Task: estimate the rev-vdW-DF2//r²SCAN+rVV10 result for the reaction OH(surface) + HCl(g) → Cl(surface) + H2O(g) on rearranged form of amorphous InGaZnO4 with OH, after replacing 3.4 OH per nm² by Cl (1.16 nm² cell) (remark: not checked against measurements; a rebuilt layer, which a real surface needn't reach; one patch of a glass that a learned potential made).
Answer: mean reaction energy (from zero up to this coverage) -0.62 eV and mean reaction energy (from 1.7 per nm² up to this coverage) -0.45 eV

Task: estimate the optB88-vdW//rev-vdW-DF2 result for cyclo[C(CHCH)CHCHCHCH](ads) on Ir(211) (remark: the same calculation in rev-vdW-DF2 missed its lab check).
Answer: formation energy (against CH4(g) and H2(g)) 5.58 eV

Q: What does DFT-HSE06 give for Ta_i in monoclinic HfO2 (P2_1/c, monoclinic) (net spin 0 μB at charge +3 and 1 μB at charge +2) (remark: the spin is unsure)?
A: The mass-weighted displacement ΔQ between the charge states (+3/+2) is 2.67 amu^½ Å and the largest displacement of an atom between the charge states (+3/+2) is 0.16 Å.

Q: What does r²SCAN+rVV10//rev-vdW-DF2 give for an adlayer of hfac on Cu(111) (1.41 nm² cell, hfac: hexafluoroacetylacetonate) (remark: not checked against measurements)?
A: The mean formation energy per adsorbate (0.7 per nm², against H2O(g), CH4(g), HF(g) and H2(g)) is 9.69 eV, the mean formation energy per adsorbate (2.1 per nm², against H2O(g), CH4(g), HF(g) and H2(g)) is 9.51 eV, the mean formation energy per adsorbate (2.8 per nm², against H2O(g), CH4(g), HF(g) and H2(g)) is 9.56 eV and the mean formation energy per adsorbate (3.5 per nm², against H2O(g), CH4(g), HF(g) and H2(g)) is 9.93 eV.

Task: estimate the r²SCAN+rVV10 result for the reaction Ru(cymene)(chd) → Ru(cymene)* + chd (with further changes of bonds; Ru(cymene)(chd) = (1,3-cyclohexadiene)(p-cymene)ruthenium) on amorphous SiO2 surface with an OH density of 4.1 nm⁻² (1.45 nm² cell) (remark: this method missed its lab check on barriers; a lower path may exist; one patch of a glass that a learned potential made; other bonds change too; the products lie above the transition state; the saddle may be that of another motion; the slab has a lower form).
Answer: activation barrier (from the adsorbed state) 1.73 eV and transition-state energy (relative to the separated reactants) 0.45 eV

Q: What does rev-vdW-DF2 give for acac/Mo(110) (1.12 nm² cell, acac: acetylacetonate) (remark: not checked against measurements; a forced packing, past saturation)?
A: The mean formation energy per adsorbate (4.5 per nm², against CH4(g), H2O(g) and H2(g)) is 3.79 eV.

Task: estimate the DFT-r2SCAN result for Si-terminated fluorite CoSi2(100) with 15.9 O atoms per nm², deposited at random and annealed (mean of 2 samples, 113 Å² surface cell) (remark: not checked against measurements; the bare face reconstructs in this cell).
Answer: fraction of reflected electrons that keep their in-plane wavevector 0.32 and fraction of electrons reflected into another band 0.51

Q: What does DFT-r2SCAN give for an O atom (bonded to 2 In and 2 Ga at 2.03 to 2.21 Å) in indium gallium oxide (amorphous, 2 In per 1 Ga) (defect-free, quenched sample 2) (remark: such values missed their lab check; a learned potential made the glass; the sign means little, as η is near 1)?
A: The quadrupole coupling C_Q of ¹⁷O is -2.94 MHz and the field-gradient asymmetry η is 0.91.

Task: estimate the r²SCAN on r²SCAN+rVV10 geometries result for a free-standing (110) film of 8 cation layers cut from cubic (Fm-3m) ZrO2 (with 2 H2O taken up on each face per 36 Å² cell) (remark: the same calculation in r2SCAN+rVV10 missed its lab check; the film left that phase as it relaxed, and what it became depends on the search; rough, as the bare film leaves this phase).
Answer: energy change from the bare film (per H2O taken up, negative if favorable) -1.726 eV

Task: estimate the transition-state theory on rev-vdW-DF2//r²SCAN+rVV10 result for the reaction Ru(tmm)(CO)3 → Ru(tmm)(CO)2* + CO (Ru(tmm)(CO)3 = tricarbonyl(trimethylenemethane)ruthenium) at a full inhibitor layer of benzoic acid (bound by PhCOOH + NH2* → C7H5O2* + NH3; 4.3 per nm²) on a-Si3N4 slab terminated by NH2 (4.3 nm⁻²) and NH (4.3 nm⁻²) (1.16 nm² cell, gas at 10 Pa) (remark: not checked against measurements; from a constrained structure, not a true saddle; its edge-sharing tetrahedra may be unusually reactive; one patch of a glass that a learned potential made; the final products' energy is unknown; the slab has a lower form; with estimated vibrations).
Answer: log10 of the net rate per site in s⁻¹, ignoring competing reactions (150 °C) -58.5, log10 of the net rate per site in s⁻¹, ignoring competing reactions (250 °C) -47.4 and log10 of the net rate per site in s⁻¹, ignoring competing reactions (350 °C) -39.8

Task: estimate the RPBE//rev-vdW-DF2 result for SiI3OC(CH3)(CHC(CH3)(O))* → acac* + SiI3* on Ni/Si-terminated NiSi(111) (acac: acetylacetonate) (remark: not checked against measurements; a lower, chelated state may have been missed).
Answer: reaction energy (each species adsorbed separately) -1.13 eV

Q: What does harmonic transition-state theory on r²SCAN+rVV10//rev-vdW-DF2 give for the reaction of adsorbed cyclo[CCH(O)CH2CH2CHCH] with adsorbed O to adsorbed cyclo[CCH(O)CH2CHCHCH] and OH on Ru(10-11) (remark: the same calculation in rev-vdW-DF2 missed its lab check on barriers)?
A: The log10 of the forward rate constant in s⁻¹ (200 °C, per site at unit coverages) is -2.4, the log10 of the forward rate constant in s⁻¹ (300 °C, per site at unit coverages) is 0.4, the log10 of the forward rate constant in s⁻¹ (400 °C, per site at unit coverages) is 2.3 and the log10 of the backward rate constant in s⁻¹ (300 °C, per site at unit coverages) is 0.9.